DFT results

Ga2SeS [P-6m2], Hg substituting for Ga (next to 1 Ga and 3 Se), 1 in 16 / PBE+D3(BJ) / substitution energy 1.7 eV
cerium hexaboride (CeB6) [Pm-3m], lanthanum-for-cerium substitution, 1/4 substitution / PBEsol / substitution energy -0.4 eV
ordered MoS0.75Se1.25 [P3m1], neutral sulfur vacancy defect (site 1 of 3), pure-element reservoirs, 36-atom supercell / PET-OMAD-S (machine-learned potential) (remark: doubtful: it includes the strain energy of another functional's geometry) / formation energy 3.3 eV
ordered In0.5Al0.5As0.5P0.5 [P3m1], tin-for-arsenic substitution, 1/9 substitution / mBJ (remark: doubtful) / net spin moment of the cell 0.992 μB
Ga2Al2SiO8 [C2/m], (001) surface, 7.4 Å film / MACE-MPA-0 (machine-learned potential) / surface energy 1.2 J/m²
MgAlB4 [Immm], neutral aluminum vacancy defect, pure-element reservoirs, 24-atom supercell / LDA (remark: doubtful: it includes the strain energy of another functional's geometry) / formation energy 2.3 eV
ordered In0.5Ga0.5Sb [P3m1] / PBEsol (remark: doubtful) / elastic constant C44 19.89 GPa / Poisson's ratio (Hill average) 0.298 / Vickers hardness (empirical estimate) 3.323 GPa / longitudinal speed of sound in a polycrystal 3.675 km/s / transverse speed of sound in a polycrystal 1.971 km/s / elastic Debye temperature 207.8 K
ordered In0.5Al0.5Sb [P-4m2], neutral aluminum on the indium site, 32-atom supercell / PBE0 / computed widest gap near the Fermi level 2.201 eV / computed gap between filled and empty levels 2.201 eV
ordered GaSe0.75S0.25 [R3m], neutral gallium vacancy defect (site 3 of 4), pure-element reservoirs, 32-atom supercell / PBE+D3(BJ) / formation energy 2.8 eV
NiSbSe4 [P2/m], neutral interstitial antimony, 24-atom supercell / PBEsol / density of states within about 0.4 eV of the Fermi level 0.504 states/eV per atom
VSnO4 [Cmmm], (100) surface plane, 9.7 Å thick film / PBEsol / mean distance to the nearest neighbour 1.908 Å / distance between the film's outermost nuclei 9.258 Å / shortest distance between two atoms 1.783 Å
NiCu, thin film exposing the (101) face, film thickness ~8 Å, {111}-oriented with respect to the parent cubic axes, Al in place of the outermost Cu / LDA / work function 5.0 eV
demicheleite-(Cl) (bismuth thiochloride), neutral sulfur vacancy defect, pure-element reservoirs, 24-atom supercell / LDA / formation energy 1.6 eV
NiHgAl4 [R-3m], (11-20) surface, 6.2 Å film / LDA (remark: doubtful: it includes the strain energy of another functional's geometry) / surface energy 1.5 J/m²
TaMoS2Se2 [Pm], nanosheet, 1 monolayer / PBEsol / work function 5.7 eV
NiFe [C2/m], (001) surface, 12.8 Å film / r²SCAN / net magnetic moment 1.8 μB per atom